single copper adatom at an A-type step, with its square microfacet, on Rh(111)
functional: RPBE
remark: the same calculation in r2SCAN+rVV10 missed its lab check on barriers
hopping barrier on the upper terrace: 0.098 eV
hopping barrier along the step's foot: 0.426 eV
barrier for descending the step by a hop, from its upper edge: 0.328 eV
Ehrlich-Schwoebel barrier by a hop (descent saddle less terrace saddle): 0.251 eV
barrier for descending the step by exchange, from its upper edge: 0.785 eV
Ehrlich-Schwoebel barrier by exchange (descent saddle less terrace saddle): 0.708 eV

OH-terminated amorphous TiO2 (4.1 OH nm⁻²), inhibitor layer of aniline (bound by aniline + OH* → C6H6N* + H2O), in-plane cell area 1.46 nm²
functional: r²SCAN+rVV10
remark: this method missed its lab check on layers' densities and losses; one patch of a glass that a learned potential made; the full layer is unfavourable at 200 °C and 100 Pa
reaction energy per added molecule (from 2 to 2.7 per nm²): 0.55 eV
reaction energy per added molecule (from 2.7 to 3.4 per nm²): 0.65 eV

hydrogenated amorphous SiCN with 21 atomic percent hydrogen (simulated as Si46N32C26H28), reaction Si-N + HF → Si-F + H-N of one molecule with one Si-N bond, at one 1.79 Å Si–N bond selected for a low-energy product, attacked Si coordinated by 1 H and 3 N, leaving N by 3 Si at 89° and 120° to that bond
functional: r²SCAN on r²SCAN+rVV10 geometries
remark: not checked against measurements; the glass is a bond-switching model; this glass's gap and easiest reactions may be those of defects
energy of the molecule beside the bond before it reacts (relative to the free gas and the empty glass): -0.51 eV

F_i in low-density a-InGaZnO4 (ρ = 5.24 g/cm³), fluoride site at q = -1, F–In bond lengths 2.27, 2.29 and 2.32 Å, EF at the CBM, referenced to ½F2
functional: HSE06 (relaxed in HSE06)
remark: a learned potential made the glass; not checked against measurements; one site in one model
formation energy (charge -1): -3.25 eV

amorphous In-Zn oxide (In:Zn = 1:2), O atom (bonded to 4 Zn at 1.91 to 2.13 Å), defect-free, quenched sample 2
functional: LAK on r²SCAN geometries
remark: such values missed their lab check; a learned potential made the glass
quadrupole coupling C_Q of ¹⁷O: 3.20 MHz

hexagonal lanthanum sesquioxide, O vacancy (V_{O}), on O bonded to 6 La at 2.73 Å on average, magnetization 0 μB per cell at charge +2 and 1 μB per cell at charge +1, not the lowest-energy form at charge +2
functional: hybrid DFT (HSE06)
transition level above valence band (+2/+1): 3.07 eV
transition level below conduction band (+2/+1): 2.17 eV

NH2/NH-terminated β-Si3N4(0001) (6.0 NH2 nm⁻², 6.0 NH nm⁻²), band of the rock of NH2 bonded to Si (2 modes per cell) at the reacting site before the step N-H* + SiMe2(NMe2)2 → N-SiMe2(NMe2)* + HNMe2, 1.5 nm² per periodic cell
functional: rev-vdW-DF2
remark: not checked against measurements; less sure, as it couples to atoms that were held
infrared intensity (per cell, field normal to the surface): 4.0 km/mol

AlCl2F(a) → AlClF(a) + Cl(a) on the Al-terminated (110) face of Al3Ti
functional: rev-vdW-DF2
remark: this method missed its lab check
activation barrier from the adsorbed reactant: 0.30 eV
energy of the transition state relative to the gas-phase reactant: -1.83 eV

HfAu (space group P4/nmm)
functional: RPBE
lattice constant a: 3.538 Å
lattice constant c: 6.432 Å
observed: a = 3.46 Å (TiCu type (B11))

Ru(0001) with a quarter monolayer of atomic oxygen adsorbed at hcp hollows in a (2×2) arrangement, N atom (in C3H9AlN; bonded to 3 C and Al) of reacted AlH3(NMe3) (split into C3H11AlN (on O and Ru) and H (on Ru)), adsorbate coverage of 0.99 per nm²
functional: r²SCAN ΔSCF on r²SCAN+rVV10 geometries
remark: not checked against measurements; other products may be lower
initial-state part of the N 1s shift (relative to N bonded to 3 C and Al in gaseous AlH3(NMe3), after adding the adsorbate-free surface's work function): 1.84 eV

dissociative electron ionisation of an isolated SbFBr molecule giving neutral SbF, Br⁺ and 2 outgoing electrons
functional: B2GP-PLYP-D3(BJ)//ωB97X-D3(BJ)
remark: not checked against measurements
thermochemical threshold energy at 0 K: 14.44 eV

borophosphosilicate glass with three B and two P to 14 Si (modelled as Si28B6P4O75), reaction Si-O + NH3 → Si-NH2 + H-O of one molecule with one Si-O bond, at one 1.65 Å bond picked for a low product, with the attacked Si bonded to 4 O, and the leaving O to 1 P and 1 Si at an angle of 137° to the bond
functional: PBE0-D3(BJ) on r²SCAN+rVV10 geometries
remark: the same calculation in r2SCAN+rVV10 missed its lab check on reaction energies; the glass is a bond-switching model
reaction energy (from the free gas and the empty glass, negative if favourable): -0.30 eV

titanium(IV) carbide (space group Fm-3m, No. 225), vacancy-mediated migration of Ru, substituting for C, as a complex with a vacant C site
functional: RPBE on r²SCAN geometries
remark: the same calculation in r2SCAN missed its lab check
activation energy of diffusion at a fixed vacancy concentration: 1.68 eV

hexagonal ZnO (P63mc) with Be substituting for 2.78% of the Zn atoms (1.2×10²¹ cm⁻³), regularly spaced neutral dopants, constrained to the pristine r2SCAN cell, no SO coupling
functional: DFT (r2SCAN)
remark: not checked against measurements
number of free carriers per dopant in the host's bands: 0.00

hafnium(IV) oxide (space group P2_1/c, No. 14), baddeleyite cell with a < b < c and β = 100°, tensile strain along [10-1] under uniaxial-stress conditions
functional: DFT (r2SCAN)
remark: on a k-mesh that may miss the band edges
calculated band gap (at 0% tensile strain): 4.55 eV
calculated band gap (at 1% tensile strain): 4.52 eV
calculated band gap (at 2.5% tensile strain): 4.50 eV
calculated band gap (at 5% tensile strain): 4.49 eV
calculated band gap (at 7.5% tensile strain): 4.42 eV
calculated band gap (at 8.8% tensile strain): 4.38 eV

gaseous SnCl3(OCH2CF3), name: trichloro(2,2,2-trifluoroethoxo)tin
functional: r²SCAN-D4//ωB97X-D3(BJ)
remark: not checked against measurements
vertical ionization energy: 10.68 eV
adiabatic ionization energy: 10.12 eV
vertical electron affinity: 1.18 eV
adiabatic electron affinity: 2.66 eV
anion vertical detachment energy: 3.86 eV

Rh2Si (space group Pnma, No. 62), Rh vacancy (V_{Rh})
functional: DFT (PBEsol)
remark: the same calculation in r2SCAN missed its lab check on diffusion in compounds
effective formation energy (stoichiometric crystal at 300 °C): 1.53 eV

the gas-phase reaction Sn(NiPr2)4 → SnH(NiPr2)3 + iPrN=CMe2
functional: r²SCAN-D4//PBE0-D3(BJ)
remark: not checked against measurements
reaction enthalpy at 298 K: 18.7 kJ/mol

NbAs (space group I41md), slip by [1-10] on (001), between atomic planes 1.97 Å apart
functional: PBEsol on r²SCAN geometries
remark: not checked against measurements
unstable stacking fault energy (also relaxed sideways): 1525 mJ/m²

isolated slab with 8 metal-atom layers built from bulk P21/c ZrO2 in the (011) orientation, 4 H2O(ads) per side per cell, cell area 38 Å²
functional: r²SCAN on r²SCAN+rVV10 geometries
remark: not checked against measurements
energy relative to the bulk monoclinic (P21/c) phase and free H2O at 0 K: -155.1 meV per cation

amorphous Si28B24N54C8H10 cell representing SiBCN with 8 at.% H, reaction Si-C + H2 → Si-H + H-C of one molecule with one Si-C bond, at one 1.77 Å bond picked for a low transition state and for a low product, with the attacked Si bonded to 2 N and 1 C, and the leaving C to 1 B and 2 Si at angles of 110° and 117° to the bond
functional: r²SCAN on r²SCAN+rVV10 geometries
remark: not checked against measurements; the glass is a bond-switching model; this glass's gap and easiest reactions may be those of defects
energy of the molecule beside the bond before it reacts (relative to the free gas and the empty glass): -0.03 eV

gas-phase reaction [La(SiMe3)3]2 → 2 La(SiMe3)3
functional: PBE0-D3(BJ)
remark: not checked against measurements
dissociation enthalpy at 298 K: 347.8 kJ/mol
reaction entropy at 298 K and 1 bar: 271 J/(mol K)

gas-phase dissociative electron attachment e⁻ + SiH3(nBu) → SiH2(nBu) + H⁻
functional: ωB97M-V//ωB97X-D3(BJ)
remark: not checked against measurements
thermochemical threshold energy at 0 K: 3.21 eV

TS1 structure for attack of HCl on Si(OSiH3)F2-OSiH3 (a molecular model of SiO2) leading to Si–O cleavage in water, 3 further explicit waters, etchant at 1 mol/L, its parts already together, associative path; at this point: Si-O forms
functional: ωB97M-V/SMD//B3LYP-D4
Si-O Wiberg bond order (bond to the leaving group): 0.72
intrinsic atomic orbital charge on the central Si: 2.01 e
intrinsic atomic orbital charge on the leaving O: -1.01 e
Si-O Wiberg bond order (forming bond): 0.21